Relaxed structures from a DFT study of these cases:
- the reaction CuCl(py)* + pyridine(g) → CuCl(py)2* (py = pyridine) at a top Cu atom (originally bonded to 1 O) on bare Cu2O(111)
- the reaction CuCl(py)2* + H* (on O) → Cu vacancy holding 1 H + CuCl(py)2(g) (py = pyridine) at a top Cu atom (originally bonded to 1 O) on bare Cu2O(111)
- the reaction Cu* + HCl(g) + 2 pyridine(g) → Cu vacancy holding 1 H + CuCl(py)2(g) (py = pyridine) at a top Cu atom (originally bonded to 1 O) on bare Cu2O(111)
- the vacancy left by removing a top Cu atom (originally bonded to 1 O) and putting 1 H in its place on bare Cu2O(111)
- the etch reaction 1/2 Cu2O(s) + HCl(g) + 2 pyridine(g) → CuCl(py)2(g) + 0.5 H2O(g) (py = pyridine) of bulk Cu2O (Pn-3m)
- a top Cu atom (originally bonded to 1 O) carrying 1 Cl and 1 py (the surface has 1 H on its O atoms; py = pyridine) on bare Cu2O(111)
- a top Cu atom (originally bonded to 1 O) carrying 1 Cl and 2 py (the surface has 1 H on its O atoms; py = pyridine) on bare Cu2O(111)

They can include metastable forms and reference structures, such as a clean host or a free molecule. Learned potentials proposed many of the starting structures, and made any amorphous part.

A slab (C10ClCu64H11N2O32, net moment 2 μB), relaxed in r2SCAN+rVV10 with the first 48 atoms held:
120
Lattice="11.9648 0 0 -5.9824 10.3618 0 0 0 27.5" pbc="T T F"
O 3.5 1.739 6
O 9.482 1.739 6
O 0.509 6.92 6
O 6.491 6.92 6
Cu -1.04 2.603 6.627
Cu 4.942 2.603 6.627
Cu -4.031 7.784 6.627
Cu 1.951 7.784 6.627
Cu 3.378 0.077 6.687
Cu 9.361 0.077 6.687
Cu 2.124 2.662 6.716
Cu 8.107 2.662 6.716
Cu 0.387 5.258 6.687
Cu 6.369 5.258 6.687
Cu -0.867 7.843 6.716
Cu 5.116 7.843 6.716
O 0.505 3.472 7.111
O 6.487 3.472 7.111
O -2.486 8.653 7.111
O 3.496 8.653 7.111
Cu -2.011 4.684 7.224
Cu 3.971 4.684 7.224
Cu -5.002 9.865 7.224
Cu 0.98 9.865 7.224
O -0.15 0.395 8.472
O 5.833 0.395 8.472
O -3.141 5.576 8.472
O 2.841 5.576 8.472
Cu 0.05 3.676 8.914
Cu 6.032 3.676 8.914
Cu -2.941 8.857 8.914
Cu 3.041 8.857 8.914
Cu 1.334 1.229 9.211
Cu 4.325 1.218 9.158
Cu 7.316 1.229 9.211
Cu 10.307 1.218 9.158
Cu -1.658 6.41 9.211
Cu 1.334 6.399 9.158
Cu 4.325 6.41 9.211
Cu 7.316 6.399 9.158
Cu 2.772 3.872 9.252
Cu 8.754 3.872 9.252
Cu -0.219 9.053 9.252
Cu 5.763 9.053 9.252
O 2.842 2.11 9.836
O 8.824 2.11 9.836
O -0.149 7.291 9.836
O 5.833 7.291 9.836
O 5.687 3.868 10.749
O -3.39 9.07 10.73
O -0.104 3.627 10.764
O 2.886 9.068 10.756
Cu -3.188 7.29 11.244
Cu 1.327 9.883 11.349
Cu 5.72 2.125 11.415
Cu -1.568 4.568 11.42
Cu 1.319 4.646 11.444
Cu 7.261 4.66 11.355
Cu 2.762 7.307 11.407
Cu -1.823 9.857 11.364
Cu -4.979 10.018 11.396
Cu 4.475 10.042 11.419
Cu -0.201 1.81 11.498
Cu 4.198 4.766 11.456
Cu 2.873 1.948 11.645
Cu 8.877 2.228 11.642
Cu -0.35 7.078 11.635
Cu 5.749 7.4 11.666
O 5.734 0.332 11.935
O -3.115 5.504 11.858
O 2.723 5.616 12.115
Cu 11.729 0.368 13.363
Cu 8.066 6.263 13.41
O 3.025 1.821 13.46
O 8.824 2.313 13.462
O -0.477 7.025 13.463
O 5.522 7.391 13.494
Cu 1 8.129 13.535
Cu 8.68 0.49 13.555
Cu 3.967 8.351 13.564
Cu 1.408 2.643 13.746
Cu -0.199 5.229 13.703
Cu 5.656 0.142 13.784
Cu -1.409 2.847 13.754
Cu 4.491 2.885 13.761
Cu 7.254 3.215 13.765
Cu 5.707 5.597 13.794
Cu 2.889 0.044 13.882
Cu -2.026 7.885 13.939
O 2.414 9.142 14.069
Cu 7.029 8.215 14.199
O 0.072 3.605 14.441
O 5.767 3.942 14.478
O -3.32 8.829 14.74
O 5.987 9.794 15.015
H -5.298 10.239 15.539
Cu 2.291 9.946 15.923
Cl -0.226 10.233 15.892
H 3.335 4.311 16.245
H 0.978 5.158 16.232
H 6.919 2.145 16.411
C 3.121 5.366 16.374
C 1.813 5.836 16.37
H 5.188 5.961 16.53
C 4.154 6.282 16.524
C 1.589 7.199 16.498
H 0.586 7.613 16.482
N 8.809 1.327 16.58
C 7.96 2.371 16.611
C 3.849 7.63 16.636
N 2.586 8.093 16.622
H 4.634 8.376 16.703
H 10.77 0.705 16.751
C 10.113 1.564 16.823
C 8.383 3.665 16.872
H 7.655 4.466 16.855
C -1.361 2.827 17.098
C -2.238 3.903 17.12
H -0.299 2.96 17.255
H -1.879 4.908 17.309

A slab (C10ClCu64H11N2O32), relaxed in r2SCAN+rVV10 with the first 48 atoms held:
120
Lattice="11.9648 0 0 -5.9824 10.3618 0 0 0 27.5" pbc="T T F"
O 3.5 1.739 6
O 9.482 1.739 6
O 0.509 6.92 6
O 6.491 6.92 6
Cu -1.04 2.603 6.627
Cu 4.942 2.603 6.627
Cu -4.031 7.784 6.627
Cu 1.951 7.784 6.627
Cu 3.378 0.077 6.687
Cu 9.361 0.077 6.687
Cu 2.124 2.662 6.716
Cu 8.107 2.662 6.716
Cu 0.387 5.258 6.687
Cu 6.369 5.258 6.687
Cu -0.867 7.843 6.716
Cu 5.116 7.843 6.716
O 0.505 3.472 7.111
O 6.487 3.472 7.111
O -2.486 8.653 7.111
O 3.496 8.653 7.111
Cu -2.011 4.684 7.224
Cu 3.971 4.684 7.224
Cu -5.002 9.865 7.224
Cu 0.98 9.865 7.224
O -0.15 0.395 8.472
O 5.833 0.395 8.472
O -3.141 5.576 8.472
O 2.841 5.576 8.472
Cu 0.05 3.676 8.914
Cu 6.032 3.676 8.914
Cu -2.941 8.857 8.914
Cu 3.041 8.857 8.914
Cu 1.334 1.229 9.211
Cu 4.325 1.218 9.158
Cu 7.316 1.229 9.211
Cu 10.307 1.218 9.158
Cu -1.658 6.41 9.211
Cu 1.334 6.399 9.158
Cu 4.325 6.41 9.211
Cu 7.316 6.399 9.158
Cu 2.772 3.872 9.252
Cu 8.754 3.872 9.252
Cu -0.219 9.053 9.252
Cu 5.763 9.053 9.252
O 2.842 2.11 9.836
O 8.824 2.11 9.836
O -0.149 7.291 9.836
O 5.833 7.291 9.836
O 5.644 3.888 10.719
O 2.723 9.02 10.741
O -3.283 9.079 10.722
O -0.14 3.839 10.753
Cu 5.667 2.16 11.411
Cu -1.65 4.685 11.432
Cu 7.204 4.688 11.368
Cu -3.214 7.319 11.352
Cu -1.753 9.934 11.383
Cu -0.137 2.127 11.511
Cu 1.355 4.706 11.484
Cu 4.124 4.697 11.486
Cu -4.773 9.915 11.481
Cu 1.242 9.885 11.477
Cu 4.194 9.899 11.494
Cu 2.712 7.328 11.559
Cu 5.62 7.312 11.65
Cu 8.882 2.189 11.664
Cu 2.69 2.292 11.661
Cu -0.27 7.365 11.662
O 8.757 5.544 11.959
O 5.732 0.435 12.096
O 11.674 0.399 12.203
O 2.737 5.64 12.234
Cu 2.717 0.815 13.47
O 8.889 2.279 13.502
Cu 4.048 2.881 13.474
Cu 1.528 2.981 13.531
O 5.478 7.276 13.472
O -0.455 7.4 13.492
Cu 7.215 3.035 13.636
Cu 5.613 5.445 13.633
Cu -2.022 8.382 13.598
Cu -1.437 3.096 13.737
Cu -0.247 5.582 13.725
Cu 8.368 6.038 13.688
Cu 7.061 8.231 13.73
Cu 3.959 8.27 13.707
Cu 8.738 0.459 13.776
Cu 1.098 8.355 13.764
Cu 5.28 0.514 13.914
O -3.505 9.39 13.899
Cu 11.434 0.154 14.072
O 5.61 3.705 14.067
O 0.09 3.898 14.276
O 2.563 9.156 14.449
O 7.775 6.771 15.252
Cu 2.842 2.166 15.531
H 1.843 4.96 15.533
H -3.452 7.21 15.695
H -4.58 9.911 15.734
C 0.629 0.273 15.971
Cl 4.727 0.626 15.981
C 2.808 5.062 16.022
H 4.985 9.212 16.075
C 5.265 10.26 16.119
N 1.072 1.531 16.244
N 3.486 3.921 16.237
H 2.726 7.197 16.159
C 3.309 6.307 16.369
C 10.32 0.871 16.553
H 9.275 0.607 16.669
C 0.18 2.424 16.677
C -1.18 2.139 16.833
C 4.702 4.001 16.802
H 5.228 3.063 16.92
H 0.561 3.413 16.897
C 4.565 6.379 16.959
H 10.118 2.919 17.176
C 5.272 5.206 17.175
H 5 7.331 17.235
H 6.267 5.221 17.597

A slab (C10ClCu64H11N2O32, net moment 2 μB), relaxed in r2SCAN+rVV10 with the first 48 atoms held:
120
Lattice="11.9648 0 0 -5.9824 10.3618 0 0 0 27.5" pbc="T T F"
O 3.5 1.739 6
O 9.482 1.739 6
O 0.509 6.92 6
O 6.491 6.92 6
Cu -1.04 2.603 6.627
Cu 4.942 2.603 6.627
Cu -4.031 7.784 6.627
Cu 1.951 7.784 6.627
Cu 3.378 0.077 6.687
Cu 9.361 0.077 6.687
Cu 2.124 2.662 6.716
Cu 8.107 2.662 6.716
Cu 0.387 5.258 6.687
Cu 6.369 5.258 6.687
Cu -0.867 7.843 6.716
Cu 5.116 7.843 6.716
O 0.505 3.472 7.111
O 6.487 3.472 7.111
O -2.486 8.653 7.111
O 3.496 8.653 7.111
Cu -2.011 4.684 7.224
Cu 3.971 4.684 7.224
Cu -5.002 9.865 7.224
Cu 0.98 9.865 7.224
O -0.15 0.395 8.472
O 5.833 0.395 8.472
O -3.141 5.576 8.472
O 2.841 5.576 8.472
Cu 0.05 3.676 8.914
Cu 6.032 3.676 8.914
Cu -2.941 8.857 8.914
Cu 3.041 8.857 8.914
Cu 1.334 1.229 9.211
Cu 4.325 1.218 9.158
Cu 7.316 1.229 9.211
Cu 10.307 1.218 9.158
Cu -1.658 6.41 9.211
Cu 1.334 6.399 9.158
Cu 4.325 6.41 9.211
Cu 7.316 6.399 9.158
Cu 2.772 3.872 9.252
Cu 8.754 3.872 9.252
Cu -0.219 9.053 9.252
Cu 5.763 9.053 9.252
O 2.842 2.11 9.836
O 8.824 2.11 9.836
O -0.149 7.291 9.836
O 5.833 7.291 9.836
O 5.628 3.882 10.716
O 2.72 9.019 10.739
O -3.276 9.056 10.733
O -0.127 3.826 10.756
Cu 5.669 2.155 11.411
Cu 7.178 4.688 11.385
Cu -3.203 7.296 11.355
Cu -1.768 9.944 11.394
Cu -0.131 2.111 11.507
Cu -1.619 4.688 11.461
Cu 1.336 4.727 11.522
Cu 4.139 4.732 11.5
Cu 2.717 7.318 11.533
Cu -4.767 9.892 11.493
Cu 1.246 9.898 11.461
Cu 4.205 9.892 11.465
Cu 2.669 2.23 11.665
Cu 8.85 2.187 11.664
Cu -0.246 7.277 11.663
Cu 5.638 7.33 11.651
O 8.758 5.514 11.949
O 5.732 0.426 12.093
O 11.679 0.382 12.201
O 2.742 5.645 12.253
Cu 2.723 0.761 13.481
O 8.836 2.306 13.5
Cu 1.522 2.911 13.545
Cu 4.02 2.865 13.467
O -0.402 7.333 13.495
O 5.495 7.319 13.476
Cu 7.167 3.081 13.613
Cu 5.58 5.472 13.593
Cu -1.933 8.361 13.615
Cu -1.458 3.071 13.726
Cu -0.202 5.503 13.686
Cu 8.324 5.987 13.67
Cu 3.965 8.304 13.709
Cu 8.705 0.488 13.782
Cu 7.098 8.243 13.761
Cu 1.12 8.336 13.764
Cu 5.296 0.515 13.913
O -3.422 9.339 13.966
Cu 11.4 0.208 14.071
O 5.559 3.738 14.058
O 0.085 3.824 14.296
O 2.562 9.182 14.447
O 7.738 6.797 15.209
H 1.878 4.944 15.496
Cu 2.854 2.141 15.553
H -3.474 7.216 15.647
H -4.62 9.908 15.734
C 0.604 0.286 15.971
Cl 4.774 0.638 15.986
C 2.837 5.049 15.995
H 2.769 7.187 16.085
H 4.924 9.265 16.065
C 5.231 10.305 16.117
N 3.502 3.907 16.248
N 1.077 1.532 16.252
C 3.344 6.298 16.32
C 10.309 0.935 16.561
H 9.259 0.694 16.675
C 0.205 2.442 16.691
C -1.161 2.189 16.847
C 4.709 3.993 16.83
H 0.611 3.419 16.92
C 4.594 6.375 16.921
H 5.224 3.053 16.982
H 10.155 2.985 17.191
C 5.285 5.201 17.179
H 5.035 7.331 17.175
H 6.274 5.218 17.616

A slab (C10ClCu64H11N2O32), relaxed in r2SCAN+rVV10 with the first 48 atoms held:
120
Lattice="11.9648 0 0 -5.9824 10.3618 0 0 0 27.5" pbc="T T F"
O 3.5 1.739 6
O 9.482 1.739 6
O 0.509 6.92 6
O 6.491 6.92 6
Cu -1.04 2.603 6.627
Cu 4.942 2.603 6.627
Cu -4.031 7.784 6.627
Cu 1.951 7.784 6.627
Cu 3.378 0.077 6.687
Cu 9.361 0.077 6.687
Cu 2.124 2.662 6.716
Cu 8.107 2.662 6.716
Cu 0.387 5.258 6.687
Cu 6.369 5.258 6.687
Cu -0.867 7.843 6.716
Cu 5.116 7.843 6.716
O 0.505 3.472 7.111
O 6.487 3.472 7.111
O -2.486 8.653 7.111
O 3.496 8.653 7.111
Cu -2.011 4.684 7.224
Cu 3.971 4.684 7.224
Cu -5.002 9.865 7.224
Cu 0.98 9.865 7.224
O -0.15 0.395 8.472
O 5.833 0.395 8.472
O -3.141 5.576 8.472
O 2.841 5.576 8.472
Cu 0.05 3.676 8.914
Cu 6.032 3.676 8.914
Cu -2.941 8.857 8.914
Cu 3.041 8.857 8.914
Cu 1.334 1.229 9.211
Cu 4.325 1.218 9.158
Cu 7.316 1.229 9.211
Cu 10.307 1.218 9.158
Cu -1.658 6.41 9.211
Cu 1.334 6.399 9.158
Cu 4.325 6.41 9.211
Cu 7.316 6.399 9.158
Cu 2.772 3.872 9.252
Cu 8.754 3.872 9.252
Cu -0.219 9.053 9.252
Cu 5.763 9.053 9.252
O 2.842 2.11 9.836
O 8.824 2.11 9.836
O -0.149 7.291 9.836
O 5.833 7.291 9.836
O 5.66 3.889 10.722
O -3.285 9.076 10.686
O -0.168 3.826 10.756
O 2.773 8.949 10.75
Cu 5.693 2.159 11.411
Cu -1.658 4.702 11.441
Cu 7.181 4.738 11.4
Cu -3.248 7.345 11.398
Cu -1.765 9.911 11.397
Cu -0.237 2.111 11.489
Cu 1.305 4.717 11.507
Cu 4.178 4.73 11.516
Cu 2.75 7.243 11.545
Cu 1.31 9.85 11.468
Cu -4.743 9.886 11.53
Cu 4.229 9.859 11.489
Cu 2.734 2.1 11.664
Cu 8.808 2.073 11.655
Cu -0.19 7.305 11.667
Cu 5.83 7.37 11.667
O 5.766 0.392 12.012
O -3.207 5.562 11.984
O 11.702 0.379 12.195
O 2.738 5.562 12.266
Cu 2.81 0.08 13.478
O 2.636 1.99 13.506
O 8.74 2.122 13.488
O -0.364 7.412 13.497
O 5.881 7.469 13.507
Cu -1.989 8.389 13.453
Cu 4.221 2.955 13.628
Cu 7.166 3.038 13.631
Cu 5.829 5.631 13.628
Cu 4.212 8.229 13.642
Cu -4.366 8.352 13.56
Cu 1.073 2.943 13.736
Cu 1.241 8.258 13.737
Cu 8.745 0.302 13.753
Cu 5.382 0.362 13.835
Cu -1.671 3.063 13.78
Cu -0.362 5.601 13.776
Cu -3.29 6.096 13.75
Cu 11.449 0.758 14.047
O 5.683 3.907 14.114
O 2.748 8.982 14.399
O -0.255 3.944 14.464
O -3.5 6.692 15.438
H 2.096 4.606 15.721
H -2.626 6.817 15.827
H 6.789 8.19 15.916
H 4.543 9.403 15.889
C 5.482 9.945 15.923
Cl 5.281 0.512 15.96
C -5.248 9.271 15.971
C -0.505 0.988 16.08
Cu 3.507 2.061 16.052
C 3.044 4.894 16.165
H 2.612 6.99 16.159
H -3.121 9.513 16.226
C -4.085 10.002 16.151
N 1.903 0.989 16.312
H 10.542 1.537 16.257
C 0.733 1.637 16.279
N 3.91 3.899 16.438
C 3.334 6.224 16.415
H 0.753 2.705 16.456
C 5.115 4.224 16.939
C 4.566 6.545 16.97
H 5.801 3.4 17.092
C 5.477 5.529 17.222
H 4.815 7.573 17.199
H 6.465 5.739 17.608

A slab (C10ClCu64H11N2O32), relaxed in r2SCAN+rVV10 with the first 48 atoms held:
120
Lattice="11.9648 0 0 -5.9824 10.3618 0 0 0 27.5" pbc="T T F"
O 3.5 1.739 6
O 9.482 1.739 6
O 0.509 6.92 6
O 6.491 6.92 6
Cu -1.04 2.603 6.627
Cu 4.942 2.603 6.627
Cu -4.031 7.784 6.627
Cu 1.951 7.784 6.627
Cu 3.378 0.077 6.687
Cu 9.361 0.077 6.687
Cu 2.124 2.662 6.716
Cu 8.107 2.662 6.716
Cu 0.387 5.258 6.687
Cu 6.369 5.258 6.687
Cu -0.867 7.843 6.716
Cu 5.116 7.843 6.716
O 0.505 3.472 7.111
O 6.487 3.472 7.111
O -2.486 8.653 7.111
O 3.496 8.653 7.111
Cu -2.011 4.684 7.224
Cu 3.971 4.684 7.224
Cu -5.002 9.865 7.224
Cu 0.98 9.865 7.224
O -0.15 0.395 8.472
O 5.833 0.395 8.472
O -3.141 5.576 8.472
O 2.841 5.576 8.472
Cu 0.05 3.676 8.914
Cu 6.032 3.676 8.914
Cu -2.941 8.857 8.914
Cu 3.041 8.857 8.914
Cu 1.334 1.229 9.211
Cu 4.325 1.218 9.158
Cu 7.316 1.229 9.211
Cu 10.307 1.218 9.158
Cu -1.658 6.41 9.211
Cu 1.334 6.399 9.158
Cu 4.325 6.41 9.211
Cu 7.316 6.399 9.158
Cu 2.772 3.872 9.252
Cu 8.754 3.872 9.252
Cu -0.219 9.053 9.252
Cu 5.763 9.053 9.252
O 2.842 2.11 9.836
O 8.824 2.11 9.836
O -0.149 7.291 9.836
O 5.833 7.291 9.836
O 5.654 3.901 10.719
O 2.765 8.952 10.75
O -3.293 9.08 10.684
O -0.164 3.831 10.756
Cu 5.701 2.168 11.404
Cu -1.659 4.703 11.427
Cu 7.192 4.729 11.385
Cu -3.239 7.347 11.393
Cu -1.767 9.909 11.395
Cu -0.228 2.114 11.488
Cu 1.306 4.721 11.51
Cu 4.169 4.732 11.514
Cu 4.23 9.849 11.484
Cu -4.75 9.889 11.537
Cu 1.297 9.854 11.456
Cu 2.736 7.258 11.572
Cu 2.707 2.088 11.663
Cu 8.789 2.093 11.658
Cu -0.189 7.319 11.666
Cu 5.823 7.41 11.664
O 5.759 0.405 12.007
O -3.207 5.563 11.971
O 11.688 0.384 12.201
O 2.737 5.571 12.271
Cu -1.992 8.395 13.449
Cu 2.809 0.08 13.482
O 2.617 1.987 13.506
O 8.724 2.145 13.492
O -0.362 7.425 13.496
O 5.869 7.494 13.503
Cu 4.193 2.965 13.616
Cu 7.147 3.061 13.62
Cu 5.804 5.659 13.611
Cu -4.358 8.347 13.562
Cu 1.067 2.96 13.742
Cu -3.311 6.062 13.747
Cu 4.199 8.248 13.654
Cu 1.242 8.272 13.743
Cu 8.724 0.329 13.774
Cu 5.4 0.366 13.836
Cu -1.688 3.084 13.791
Cu -0.368 5.615 13.778
Cu 11.454 0.778 14.053
O 5.651 3.932 14.069
O 2.741 9.005 14.413
O -0.264 3.959 14.465
O -3.579 6.656 15.431
H 2.07 4.603 15.725
H -2.718 6.772 15.851
H 6.776 8.214 15.916
H 4.534 9.436 15.883
C 5.475 9.974 15.923
Cl 5.292 0.542 15.961
C -5.258 9.295 15.98
C -0.507 1.017 16.086
Cu 3.506 2.067 16.054
C 3.021 4.9 16.159
H 2.57 6.993 16.157
H -3.131 9.528 16.247
C -4.094 10.02 16.172
N 1.899 1.006 16.336
H 10.54 1.57 16.257
C 0.732 1.659 16.298
N 3.899 3.913 16.422
C 3.302 6.233 16.402
H 0.755 2.726 16.479
C 5.106 4.249 16.91
C 4.537 6.565 16.944
H 5.801 3.432 17.056
C 5.459 5.557 17.188
H 4.779 7.596 17.167
H 6.452 5.777 17.557

A slab (C10ClCu64H11N2O32), relaxed in r2SCAN+rVV10 with the first 48 atoms held:
120
Lattice="11.9648 0 0 -5.9824 10.3618 0 0 0 27.5" pbc="T T F"
O 3.5 1.739 6
O 9.482 1.739 6
O 0.509 6.92 6
O 6.491 6.92 6
Cu -1.04 2.603 6.627
Cu 4.942 2.603 6.627
Cu -4.031 7.784 6.627
Cu 1.951 7.784 6.627
Cu 3.378 0.077 6.687
Cu 9.361 0.077 6.687
Cu 2.124 2.662 6.716
Cu 8.107 2.662 6.716
Cu 0.387 5.258 6.687
Cu 6.369 5.258 6.687
Cu -0.867 7.843 6.716
Cu 5.116 7.843 6.716
O 0.505 3.472 7.111
O 6.487 3.472 7.111
O -2.486 8.653 7.111
O 3.496 8.653 7.111
Cu -2.011 4.684 7.224
Cu 3.971 4.684 7.224
Cu -5.002 9.865 7.224
Cu 0.98 9.865 7.224
O -0.15 0.395 8.472
O 5.833 0.395 8.472
O -3.141 5.576 8.472
O 2.841 5.576 8.472
Cu 0.05 3.676 8.914
Cu 6.032 3.676 8.914
Cu -2.941 8.857 8.914
Cu 3.041 8.857 8.914
Cu 1.334 1.229 9.211
Cu 4.325 1.218 9.158
Cu 7.316 1.229 9.211
Cu 10.307 1.218 9.158
Cu -1.658 6.41 9.211
Cu 1.334 6.399 9.158
Cu 4.325 6.41 9.211
Cu 7.316 6.399 9.158
Cu 2.772 3.872 9.252
Cu 8.754 3.872 9.252
Cu -0.219 9.053 9.252
Cu 5.763 9.053 9.252
O 2.842 2.11 9.836
O 8.824 2.11 9.836
O -0.149 7.291 9.836
O 5.833 7.291 9.836
O -0.189 3.842 10.748
O 5.66 3.847 10.727
O 2.757 8.965 10.737
O -3.274 9.076 10.73
Cu 5.722 2.128 11.435
Cu -1.687 4.732 11.402
Cu 7.184 4.684 11.381
Cu 1.294 4.754 11.445
Cu -3.206 7.347 11.424
Cu 1.251 9.841 11.395
Cu -1.734 9.866 11.419
Cu -0.233 2.115 11.475
Cu 4.188 4.713 11.49
Cu 2.745 7.236 11.459
Cu 4.235 9.841 11.501
Cu -4.749 9.908 11.52
Cu 8.83 2.043 11.657
Cu 2.746 2.08 11.67
Cu -0.452 7.298 11.665
Cu 5.84 7.35 11.668
O 8.71 5.568 11.958
O 5.756 0.384 12.064
O 11.688 0.389 12.218
O 2.746 5.571 12.199
Cu 8.631 0.156 13.526
O 8.842 2.007 13.486
O 2.651 2.09 13.515
Cu -0.429 5.9 13.533
O 5.824 7.348 13.512
Cu 0.837 8.017 13.461
Cu 4.125 8.082 13.532
Cu -1.588 8.053 13.568
Cu 4.274 2.946 13.708
Cu 7.256 2.941 13.707
Cu 1.137 3.143 13.672
Cu -1.666 3.176 13.699
Cu 5.85 5.514 13.688
Cu 2.832 0.271 13.795
Cu 8.699 5.331 13.797
Cu -4.476 8.109 13.769
Cu 5.765 0.352 13.933
Cu -0.243 0.975 14.032
O 2.493 8.734 14.012
O 5.76 3.805 14.24
O -0.233 4.191 14.198
O -2.998 8.936 14.381
O 8.726 4.948 15.556
Cu 1.646 9.418 15.731
H 7.819 4.769 15.831
H -5.291 9.884 15.931
C 11.726 0.083 15.961
Cl 5.85 0.494 16.063
C -0.254 1.495 16.056
H 0.671 2.056 16.135
H 2.97 6.872 16.091
H 4.512 8.674 16.06
C 4.525 9.758 16.104
N 9.334 0.004 16.311
C 10.465 2.127 16.301
C 9.333 1.357 16.426
H -1.588 3.205 16.373
C 1.969 6.624 16.428
N 1.066 7.617 16.395
H 8.362 1.813 16.585
C -0.203 7.338 16.736
H -0.906 8.16 16.655
H 2.429 4.584 16.868
C 1.658 5.344 16.851
C 0.352 5.072 17.233
C -0.601 6.078 17.152
H -1.645 5.889 17.361
H 0.077 4.084 17.578

A slab (C10ClCu64H11N2O32, net moment 2 μB), relaxed in r2SCAN+rVV10 with the first 48 atoms held:
120
Lattice="11.9648 0 0 -5.9824 10.3618 0 0 0 27.5" pbc="T T F"
O 3.5 1.739 6
O 9.482 1.739 6
O 0.509 6.92 6
O 6.491 6.92 6
Cu -1.04 2.603 6.627
Cu 4.942 2.603 6.627
Cu -4.031 7.784 6.627
Cu 1.951 7.784 6.627
Cu 3.378 0.077 6.687
Cu 9.361 0.077 6.687
Cu 2.124 2.662 6.716
Cu 8.107 2.662 6.716
Cu 0.387 5.258 6.687
Cu 6.369 5.258 6.687
Cu -0.867 7.843 6.716
Cu 5.116 7.843 6.716
O 0.505 3.472 7.111
O 6.487 3.472 7.111
O -2.486 8.653 7.111
O 3.496 8.653 7.111
Cu -2.011 4.684 7.224
Cu 3.971 4.684 7.224
Cu -5.002 9.865 7.224
Cu 0.98 9.865 7.224
O -0.15 0.395 8.472
O 5.833 0.395 8.472
O -3.141 5.576 8.472
O 2.841 5.576 8.472
Cu 0.05 3.676 8.914
Cu 6.032 3.676 8.914
Cu -2.941 8.857 8.914
Cu 3.041 8.857 8.914
Cu 1.334 1.229 9.211
Cu 4.325 1.218 9.158
Cu 7.316 1.229 9.211
Cu 10.307 1.218 9.158
Cu -1.658 6.41 9.211
Cu 1.334 6.399 9.158
Cu 4.325 6.41 9.211
Cu 7.316 6.399 9.158
Cu 2.772 3.872 9.252
Cu 8.754 3.872 9.252
Cu -0.219 9.053 9.252
Cu 5.763 9.053 9.252
O 2.842 2.11 9.836
O 8.824 2.11 9.836
O -0.149 7.291 9.836
O 5.833 7.291 9.836
O -0.194 3.842 10.747
O 5.656 3.851 10.727
O 2.761 8.962 10.739
O -3.269 9.066 10.733
Cu 5.724 2.132 11.433
Cu -1.695 4.73 11.401
Cu 1.293 4.749 11.446
Cu 7.178 4.685 11.387
Cu -3.211 7.337 11.434
Cu 1.251 9.844 11.379
Cu -1.733 9.866 11.421
Cu -0.225 2.115 11.475
Cu 4.178 4.707 11.493
Cu 2.739 7.228 11.453
Cu 4.248 9.836 11.488
Cu -4.737 9.91 11.52
Cu 8.834 2.048 11.656
Cu 2.753 2.083 11.671
Cu -0.49 7.288 11.659
Cu 5.862 7.346 11.668
O 8.704 5.558 11.98
O 5.761 0.387 12.061
O 11.696 0.386 12.215
O 2.74 5.569 12.206
Cu 0.848 8.009 13.423
Cu 8.635 0.146 13.514
O 8.852 1.998 13.484
O 2.674 2.091 13.518
Cu -0.421 5.889 13.525
O 5.846 7.348 13.512
Cu 4.139 8.068 13.53
Cu -1.584 8.048 13.575
Cu 4.298 2.951 13.704
Cu 7.279 2.955 13.719
Cu 1.151 3.139 13.668
Cu -1.647 3.16 13.696
Cu 5.872 5.515 13.708
Cu 2.847 0.269 13.792
Cu 8.684 5.285 13.814
Cu -4.462 8.123 13.781
Cu 5.78 0.326 13.929
Cu -0.221 0.973 14.027
O 2.505 8.718 14.003
O -0.221 4.182 14.205
O 5.779 3.806 14.26
O -2.981 8.94 14.404
O 8.72 4.901 15.573
Cu 1.662 9.396 15.697
H 7.813 4.74 15.861
H -5.267 9.875 15.924
C 11.749 0.072 15.951
H 4.536 8.661 16.02
Cl 5.882 0.477 16.062
C -0.234 1.483 16.053
H 0.69 2.046 16.139
H 2.971 6.853 16.085
C 4.548 9.745 16.078
C 10.483 2.112 16.296
N 3.373 10.351 16.28
C 9.351 1.34 16.41
H -1.573 3.19 16.374
C 1.969 6.61 16.42
N 1.068 7.604 16.372
H 8.379 1.794 16.567
H -0.905 8.154 16.612
C -0.204 7.332 16.706
H 2.421 4.574 16.884
C 1.652 5.336 16.854
C -0.607 6.077 17.131
C 0.343 5.07 17.229
H -1.654 5.89 17.331
H 0.063 4.086 17.581

A molecule (C10ClCuH10N2), relaxed in r2SCAN+rVV10:
24
C10ClCuH10N2
Cu 0.293 0.251 0.742
Cl 1.078 0.929 2.736
N -1.209 -0.916 1.042
C -1.958 -1.476 0.075
C -3.034 -2.303 0.34
C -3.362 -2.575 1.661
C -2.595 -2.002 2.665
C -1.533 -1.182 2.322
H -1.671 -1.241 -0.942
H -3.601 -2.725 -0.48
H -4.199 -3.219 1.901
H -2.81 -2.182 3.71
H -0.898 -0.702 3.06
N 1.372 1.047 -0.642
C 1.2 0.853 -1.962
C 1.998 1.451 -2.92
C 3.025 2.291 -2.509
C 3.208 2.495 -1.149
C 2.369 1.862 -0.249
H 0.391 0.191 -2.243
H 1.813 1.258 -3.969
H 3.666 2.775 -3.235
H 3.994 3.14 -0.778
H 2.461 1.98 0.826

A molecule (C10ClCuH10N2), relaxed in r2SCAN+rVV10:
24
C10ClCuH10N2
Cu -0.421 -1.684 0.161
Cl -1.551 -3.497 -0.025
N -1.5 -0.231 -0.742
C -1.067 1.032 -0.857
C -1.814 2.03 -1.459
C -3.066 1.71 -1.967
C -3.519 0.404 -1.851
C -2.71 -0.537 -1.234
H -0.083 1.235 -0.446
H -1.417 3.035 -1.528
H -3.676 2.467 -2.445
H -4.488 0.109 -2.232
H -3.001 -1.577 -1.113
N 1.21 -1.062 0.887
C 2.37 -1.181 0.203
C 3.559 -0.625 0.636
C 3.585 0.085 1.83
C 2.399 0.207 2.544
C 1.247 -0.373 2.048
H 2.317 -1.753 -0.715
H 4.453 -0.759 0.042
H 4.503 0.526 2.196
H 2.361 0.743 3.483
H 0.308 -0.303 2.583
